Computed values

When a free-standing (101) film of 8 cation layers cut from polar orthorhombic (Pca21) HfO2 (polar axis c, with 5 H2O taken up on each face per 36 Å² cell) is calculated with r²SCAN+rVV10 (remark: not checked against measurements; it may have no barrier to the lower form; some molecules are loosely bound and turn easily; sensitive to the arrangement of H; only metastable; the k-mesh can miss a band edge), the bulk-referenced electron affinity (positive polarization face) is 0.97 eV and the electron affinity of the P− face measured from the bulk EC is 4.00 eV.
We ran r²SCAN+rVV10 on a free-standing (-101) film of 7 cation layers cut from monoclinic (P21/c) Hf0.5Zr0.5O2 (Hf and Zr in alternate planes, bare) (remark: not checked against measurements; the k-mesh can miss a band edge) and found that its E_vac − E_CBM(bulk) averaged over both faces is 2.44 eV.
We ran one-shot HSE06 on r²SCAN+rVV10 orbitals and geometries on a vacuum-separated ZrO₂ (101) slab containing 12 cation planes and constructed from the non-centrosymmetric orthorhombic structure (space group Pca2_1) (polarization along the c axis, (1×2) surface cell, 1 O²⁻ added to the positive side and 1 removed from the negative side per 74 Å²) (remark: not checked against measurements; the k-mesh can miss a band edge) and found that its bulk-referenced electron affinity (positive polarization face) is 2.05 eV and its electron affinity of the P− face measured from the bulk EC is 1.46 eV.